First-principles data

| crystal | space group | system | functional | result |
|---|---|---|---|---|
| FeTeCl7 | P1 | external pressure of 8 GPa | HSE06+D3(BJ) | largest local magnetic moment (spin contribution) 3.935 Bohr magnetons |
| Sn2NbSe2S4 | C2/m | under biaxial strain of +1.5% in the (001) plane | rVV10 | cell volume per atom 25 A^3/atom |
| FeMg2O4 | Cmmm | 120° magnetic spiral | WC | total magnetic moment per atom 0.0 μB per atom |
| Al4InN2P3 | R3m | under biaxial strain of -1% in the (0001) plane | PBEsol | E_strain 2.281 meV atom⁻¹; mean biaxial stress (tension positive) -2.079 GPa |